| formula | space group | case | method | remark | result | experiment |
|---|---|---|---|---|---|---|
| cubic BiLi3 | Fm-3m | - | PBE+D3 | - | hole eff. mass (directional harmonic avg.) 0.207 m_e | - |
| HfSiC2 | P3m1 | +0.8% biaxial strain in the (0001) plane | DFT (PBEsol) | - | Voigt–Reuss–Hill shear modulus 62.47 GPa; VRH Young's modulus 166.3 GPa; stiffness matrix element C11 275.3 GPa; stiffness matrix element C12 101.4 GPa; stiffness matrix element C13 128.3 GPa | - |
| ordered Mg0.75Zn0.25O | Pm-3m | -3% biaxial strain in the (001) plane, other dimensions held | DFT (PBEsol) | - | CBM effective mass 0.30 m_e | - |
| 2H-CSi | - | +1.6% biaxial strain in the (11-20) plane | DFT (PBEsol) | - | lattice constant a 3.109 Å; length of lattice vector c 5.128 Å; density 3.135 g cm⁻³; nearest-neighbor distance averaged over all atoms 1.893 Å; minimum first-shell distance around Si 1.893 Å; longest Si bond length in the first coordination shell 1.922 Å | unstrained CSi (2H (wurtzite), P63mc): a = 3.08, c = 5.05 Å; unstrained CSi (2H wurtzite, P63mc): density 3.2 g/cm³ (single crystal, X-ray density, X-ray diffraction) |
| CrB-type CaSi | - | - | DFT (PBE) | - | D(E) averaged from about 0.2 eV below to about 0.2 eV above EF 0.453 states/eV per atom | - |
| TiSiC2 | R3m | - | DFT (r2SCAN) | - | lattice constant a 3.183 Å; length of lattice vector c 16.03 Å; density 3.540 g cm⁻³; nearest-neighbor distance averaged over all atoms 1.930 Å | - |
| Ga2AlAs3 | I-4m2 | - | GW (G₀W₀@PBE) | - | theoretical lowest direct band-gap energy E_dir 1.711 eV | - |
| rocksalt CaSe | - | -1% biaxial strain in the (001) plane | AM05 | doubtful | CBM effective mass 0.37 m_e | - |